{"compound": "Pb substituting for Al at the Σ7 (321)[-111] symmetric tilt grain boundary in fcc Al", "system": "one Pb atom per 0.30 nm² of boundary, pulled along its normal at 0 K with the lateral lattice held, 52-site bicrystal 4.9 Å across at its narrowest with boundaries 14 Å apart", "method": "r2SCAN meta-GGA", "remark": "not checked against measurements; the boundary with Pb gave way in part first, so it may depend much on the loading steps", "segregation-induced change in ideal GB tensile strength relative to the clean GB [%]": -32.8}